{"formula": "Pt2Bi3", "sg": "P63/mmc", "xc": "r2SCAN+rVV10", "density [g/cm³]": 13.72, "energy above competing phases [meV/atom]": 73, "cohesive energy [eV/atom]": 4.18, "states at Fermi level [per eV per atom]": 0.45}
{"formula": "Li3AgNb4O12", "sg": "R3", "xc": "r2SCAN+rVV10", "net moment [μB/atom]": 0.00}
{"formula": "monoclinic ZnCsSb", "sg": "P2_1/c", "xc": "r2SCAN", "calculated band gap [eV]": 1.11}
{"formula": "tetragonal AuCa2", "sg": "I4/mmm", "xc": "PBEsol", "calculated band gap [eV]": 0.00}
{"formula": "HoBeSi", "sg": "P63/mmc", "xc": "r2SCAN", "energy of formation [eV/atom]": -0.70}
{"formula": "rhombohedral SrLi4As2", "sg": "R-3m", "xc": "r2SCAN+rVV10 with independent particles and r2SCAN+rVV10's gap, where absorption reaches 1 per μm", "remark": "by direct transitions alone, 1.02 eV above the indirect gap", "photon energy at which absorption reaches 1 per μm [eV]": 2.27}
{"formula": "quartz-type GeO2", "xc": "r2SCAN", "hole mass in the heaviest direction [mₑ]": 13.73, "holes' distance to the next band at their edge [eV]": 0.15}
{"formula": "rhombohedral WTiNa2O6", "sg": "R3", "xc": "PBE", "calculated band gap [eV]": 2.38}
{"formula": "CaZnAs4", "sg": "I41/a", "xc": "HSE06", "calculated band gap [eV]": 1.31}
{"formula": "YHSe", "sg": "P-6m2", "xc": "strained cells' stresses (r2SCAN)", "longitudinal modulus, as AMSET was given it [GPa]": 176}
{"formula": "tetragonal BeCuPdLi", "sg": "P4/nmm", "xc": "PBEsol", "volume [Å³/atom]": 11.7}
{"formula": "tetragonal K2Hf2CBi2", "sg": "I4/mmm", "xc": "HSE06 with spin-orbit coupling", "band gap by HSE06 with spin-orbit coupling [eV]": 0.00}
{"formula": "tetragonal PdTi2Sb3", "sg": "P-4m2", "xc": "r2SCAN", "density [g/cm³]": 7.73, "energy above competing phases [meV/atom]": 115, "cohesive energy [eV/atom]": 3.95, "states at Fermi level [per eV per atom]": 0.61}
{"formula": "monoclinic VAlO4", "sg": "C2/m", "xc": "HSE06", "calculated band gap [eV]": 3.84}
{"formula": "orthorhombic GePS", "sg": "Cmcm", "xc": "r2SCAN", "energy of formation [eV/atom]": -0.12}
{"formula": "orthorhombic Mo2WO9", "sg": "Amm2", "xc": "r2SCAN+D4", "volume [Å³/atom]": 13.1}
{"formula": "orthorhombic GaCaBa2", "sg": "Cmmm", "xc": "r2SCAN", "energy of formation [eV/atom]": -0.18}
{"formula": "trigonal Ga3Pt2", "sg": "P-3m1", "xc": "r2SCAN, from the Fermi surface", "mean plasma frequency [eV]": 5.29}
{"formula": "rhombohedral PbGe3Se4", "sg": "R3m", "xc": "vdW-DF3-opt2", "net moment [μB/atom]": 0.00}
{"formula": "purple gold (Al2Au)", "xc": "LDA", "net moment [μB/atom]": 0.00}
{"formula": "rhombohedral BeNa2F4", "sg": "R-3", "xc": "r2SCAN", "electronic permittivity": 1.73}
{"formula": "trigonal MgPb3Te2I4", "sg": "P-3m1", "xc": "vdW-DF3-opt2", "density [g/cm³]": 6.35, "energy above competing phases [meV/atom]": 28}
{"formula": "orthorhombic ZrAuTlTe3", "sg": "Cmc2_1", "xc": "r2SCAN", "net moment [μB/atom]": 0.00}
{"formula": "trigonal InLaO2", "sg": "P-3m1", "xc": "r2SCAN", "density [g/cm³]": 4.90}
{"formula": "KScCr2O8", "sg": "P-3", "xc": "r2SCAN", "remark": "without LO-TO splitting", "top optical phonon [cm-1]": 1039}
{"formula": "orthorhombic ScLaSe3", "sg": "Pnma", "xc": "r2SCAN", "density [g/cm³]": 5.38, "energy above competing phases [meV/atom]": -10, "cohesive energy [eV/atom]": 5.29}
{"formula": "hexagonal PbTe", "sg": "P6_3/mmc", "xc": "r2SCAN+rVV10", "energy of formation [eV/atom]": -0.45, "experimental value": "PbTe (NaCl type (B1), Fm-3m): formation enthalpy -70.2 kJ/mol, or -0.364 eV/atom (298 K)"}
{"formula": "trigonal SnSe2O6", "sg": "P-3", "xc": "HSE06", "calculated least direct gap [eV]": 4.52}
{"formula": "orthorhombic SnK2O3", "sg": "Cmc2_1", "xc": "r2SCAN", "net moment [μB/atom]": 0.00}
{"formula": "orthorhombic ZnTcMo", "sg": "Fdd2", "xc": "a learned potential, which relaxed it where DFT didn't", "volume, as a learned potential alone relaxes it [Å³ per atom]": 14.60, "formation energy, as a learned potential alone relaxes it [eV per atom]": 0.130, "energy above rivals, as a learned potential alone relaxes it [meV per atom]": 180}
{"formula": "tetragonal InMg2Y2", "sg": "I4/mmm", "xc": "r2SCAN, for the best-conducting or the mean polarisation", "energy of the lowest plasmon for the best-conducting or the mean polarisation [eV]": 12.02}
{"formula": "half-Heusler MgNiSb", "sg": "F-43m", "xc": "r2SCAN", "energy of formation [eV/atom]": -0.44}